First-principles data

- TbCr4In8 (Fmm2): DFT (PBE) enthalpy of formation 0.14 eV/atom
- Li2LuInI6 (Fm-3m, No. 225): PET-OMat-S (machine-learned potential) enthalpy of formation -0.93 eV/atom
- In2Al2PBi3 (Pmm2, No. 25): RPBE (remark: doubtful: it includes the strain energy of another functional's geometry) enthalpy of formation -0.03 eV/atom
- Zr2InC MAX phase (P63/mmc): PET-MAD-S 1.6 (machine-learned potential) enthalpy of formation -0.86 eV/atom
- CeNi4Sn (Cmmm, No. 65): DFT (PBE) enthalpy of formation -0.38 eV/atom
- FeGa (Pm-3m): DFT-LDA enthalpy of formation -0.19 eV/atom
- PtNiGeSi (Pm): PET-OMat-S (machine-learned potential) enthalpy of formation -0.44 eV/atom
- Ag6GeCrS8 (Pm): PET-OMat-S (machine-learned potential) enthalpy of formation -0.23 eV/atom
- MgSnO2 (P4/nmm): r²SCAN+D3(BJ) (remark: doubtful: it includes the strain energy of another functional's geometry) enthalpy of formation -2.03 eV/atom
- LuPbAsI2 (P-6m2, No. 187): DFT-LDA (remark: doubtful: it includes the strain energy of another functional's geometry) enthalpy of formation -0.51 eV/atom
- CdHgSn2S4 (P3m1): PET-OMat-S (machine-learned potential) (remark: doubtful: it relaxed to a cell whose proportions differ from the given one's by over 8%) enthalpy of formation -0.26 eV/atom
- Sr2HfRuO6 (P4/mmm): SevenNet-0 (machine-learned potential) enthalpy of formation -2.57 eV/atom
- In2BAl3N6 (Cm): SevenNet-0 (machine-learned potential) enthalpy of formation -0.68 eV/atom
- CdZn5O6 (Cm): DFT-LDA enthalpy of formation -1.61 eV/atom
- CoPb2TeO6 (Fm-3m): DFT (PBE) (remark: not the ground state) enthalpy of formation -0.94 eV/atom
- HfZr4N5 (I4/m, No. 87): DFT (PBEsol) enthalpy of formation -1.97 eV/atom
- V2Al4O9 (Pbam): PBE+U enthalpy of formation -2.95 eV/atom
- Li5SbO5 (C2/m): SevenNet-0 (machine-learned potential) enthalpy of formation -1.91 eV/atom
- B3 titanium carbide: MACE-MPA-0 (machine-learned potential) enthalpy of formation -0.21 eV/atom; vs observed: TiC (NaCl type, Fm-3m): formation enthalpy -184.1 kJ/mol (298 K)
- Sc3Al2N5 (Immm, No. 71): PET-OMat-S (machine-learned potential) enthalpy of formation -1.61 eV/atom
- Fe3MnB2 (Fmm2): DFT (PBE) (remark: doubtful: it includes the strain energy of another functional's geometry) enthalpy of formation -0.26 eV/atom
- Al4P3As (Cm, No. 8): DFT (PBEsol) enthalpy of formation -0.54 eV/atom
- Fe13Co3 (P4/mmm): DFT-LDA (remark: doubtful: it includes the strain energy of another functional's geometry) enthalpy of formation 0.02 eV/atom
- InY2AlN4 (P3m1, No. 156): PW91 enthalpy of formation -1.17 eV/atom
- CuAu-I ordered InGaAs2 (P-4m2): DFT (PBE) enthalpy of formation -0.27 eV/atom
- Lu2GaAlO6 (Cm, No. 8): DFT (PBEsol) enthalpy of formation -3.04 eV/atom
- B4NPSb2 (R3m): DFT (PBEsol) enthalpy of formation 0.43 eV/atom
- NaLiTaNbO6 (R3, No. 146): DFT (PBE) (remark: doubtful: it includes the strain energy of another functional's geometry) enthalpy of formation -2.57 eV/atom
- Mn3GeC (Pm-3m): DFT (PBE) enthalpy of formation -0.11 eV/atom
- tin dioxide (SnO2) (P6222, No. 180): PBE+D3(BJ) enthalpy of formation -1.28 eV/atom; vs observed: SnO2 (tetragonal, P42/mnm): formation enthalpy -581 kJ/mol (293 K)
- Na6ZnSb2 (C2/m, No. 12): PET-MAD-S 1.6 (machine-learned potential) enthalpy of formation -0.36 eV/atom
- AuAgSn3 (C2): DFT (PBE) enthalpy of formation 0.02 eV/atom